DFT results

| compound | symmetry | system | experiment | method | remark | conduction-band effective mass [m_0] |
|---|---|---|---|---|---|---|
| MnCa<sub>2</sub>O<sub>3</sub> | Immm, no. 71 | uniaxially strained by +2.4% along [010] | - | LDA | - | 1.54 |
| ordered CdSe₀.₂₅S₀.₂₅Te₀.₅ | I4̄ | - | - | PBEsol | - | 0.06 |
| C<sub>3</sub>H<sub>9</sub>ClSi | P2<sub>1</sub>/m, no. 11 | [001]–[010] shear strain: +1.8% | - | r²SCAN+D3(BJ) | - | 0.54 |
| C<sub>5</sub>H<sub>4</sub>N<sub>2</sub>O<sub>3</sub>S<sub>2</sub> | P-1, no. 2 | at 1 GPa | - | r²SCAN+D3(BJ) | - | 2.13 |
| ZnCd<sub>7</sub>SeTe<sub>7</sub> | R3m, no. 160 | - | - | r2SCAN | - | 0.10 |
| C<sub>6</sub>H<sub>5</sub>FN<sub>2</sub> | P-1, no. 2 | at 4 GPa | - | HSE06+D3 | doubtful | 4.27 |
| Al<sub>5</sub>PAs<sub>2</sub>Sb<sub>2</sub> | I-4m2, no. 119 | - | - | r2SCAN | - | 0.23 |
| Rb2NbO3F | I4mm | - | - | r2SCAN | doubtful | 0.46 |
| MgC<sub>2</sub> | P4<sub>2</sub>/mnm, no. 136 | (100) plane strained biaxially by -1.5% | - | HSE06 | - | 0.42 |
| CO2 | C2221 | - | - | r2SCAN | - | 1.72 |
| CsGeO<sub>6</sub>Cl | P312, no. 149 | uniaxially strained by +0.8% along [11-20] | - | PBEsol | - | 0.71 |
| La<sub>2</sub>RbKO<sub>4</sub> | P-6m2, no. 187 | - | - | r2SCAN | - | 0.86 |
| Cu<sub>4</sub>La<sub>4</sub>O<sub>4</sub>SSe<sub>3</sub> | P4mm, no. 99 | - | - | HSE06 | - | 0.49 |
| Ruddlesden-Popper TiSr<sub>2</sub>O<sub>4</sub> | - | - | - | SCAN | doubtful | 0.65 |
| TlZn2I5 | C2 | on the lattice of CsZn2I5 | - | LDA | - | 0.83 |
| SnGeSTe | Pm, no. 6 | uniaxially strained by -3% along [010] | - | HSE06 | - | 0.29 |
| Bi<sub>2</sub>Te<sub>3</sub> | P2<sub>1</sub>/m, no. 11 | - | Bi2Te3 (tetradymite, R-3m): electron mass = 0.58 m_e (density-of-states) | PBEsol | - | 0.12 |
| wurtzite AlN | P63mc | +4.5% shear strain between [1-100] and [11-20] | - | HSEsol | - | 0.30 |
| Al<sub>2</sub>In<sub>2</sub>Li<sub>4</sub>Se<sub>3</sub>S<sub>5</sub> | P1, no. 1 | +1% (100) biaxial strain, out-of-plane dimension fixed | - | PBEsol | - | 0.31 |
| TaRb<sub>3</sub>Te<sub>4</sub> | I-43m, no. 217 | - | - | optB86b-vdW | - | 0.80 |
| GeBr<sub>4</sub> | C2/c, no. 15 | - | - | r²SCAN+D3(BJ) | - | 1.00 |
| C<sub>16</sub>H<sub>6</sub>Cl<sub>2</sub>N<sub>4</sub> | P2<sub>1</sub>/c, no. 14 | - | - | HSE06+D3(BJ) | - | 2.65 |
| SnO | Cmce, no. 64 | - | - | r²SCAN+rVV10 | - | 0.30 |
| HgCl<sub>2</sub> | Cmc2<sub>1</sub>, no. 36 | keeping the HgBr<sub>2</sub> lattice | - | r²SCAN+D3(BJ) | - | 0.66 |